DFT results

Q: What does r²SCAN give for a (1 0 0)-oriented surface of triclinic LaSeO3F in P-1 (film thickness 9.2 Å)?
A: The mean distance to the nearest neighbour is 1.860 Å, the distance between the film's outermost nuclei is 8.749 Å and the shortest distance between two atoms is 1.668 Å.

Q: What does r2SCAN+D3(BJ) give for a 2D sheet of monoclinic Nb2WS4Se2 in Cm (1-layer-thick film)?
A: The mean distance to the nearest neighbour is 2.453 Å, the height between the outermost atoms is 3.258 Å, the lattice constant a is 5.763 Å and the lattice constant b is 10.01 Å.